DFT results

At the rev-vdW-DF2 level, SiI3CH2CHCH2 on the Ni/Si-terminated NiSi(010) surface (b < a < c setting) shows a shortest bond from adsorbate C to surface Si of 1.93 Å, a shortest bond from adsorbate I to surface Ni of 2.67 Å, a longest C-C bond length within the adsorbate of 1.55 Å, a C-Si bond length within the adsorbate of 1.87 Å and a longest Si-I bond length within the adsorbate of 2.53 Å. At the rev-vdW-DF2 level, CN adsorbed on Si-terminated CoSi2(111) with 16.1 × 10¹⁴ atoms/cm² of predeposited Si (in-plane cell area 1.12 nm²) shows a shortest bond from adsorbate C to surface Si of 1.84 Å and a C-N bond length within the adsorbate of 1.17 Å. At the rev-vdW-DF2 level, CHCCCHC on the Si-terminated C49-TiSi2(021) surface (a < c < b) (remark: the surface itself rearranges) shows a shortest bond from adsorbate C to surface Si of 1.86 Å, a shortest bond from adsorbate C to surface Ti of 2.17 Å, a longest C-C bond length within the adsorbate of 1.47 Å and a C-H bond length within the adsorbate of 1.10 Å.